DFT results

S4SbV [P2/m, monoclinic], two-dimensional crystal, number of layers: 2 by DFT (LDA) (remark: doubtful) -> energy of cleavage 0.34 J m-2
Ge2Ni3PtSi2 [Amm2, orthorhombic], Al_Ni (10-fold site), 1 in every 12 substituted by PET-OMat-S (machine-learned potential) -> substitutional energy 1.34 eV
titanium nickel germanide TiNiGe2 [Pmn2_1, orthorhombic], (100) slab, thickness t = 7.7 Å by DFT (LDA) -> electron work function 4.60 eV
silver copper tin selenide AgCuSnSe3 [Cm, monoclinic], (010) slab, thickness t = 8.3 Å by DFT-PBE (remark: doubtful: it includes the strain energy of another functional's geometry) -> γ_surf 0.22 J m-2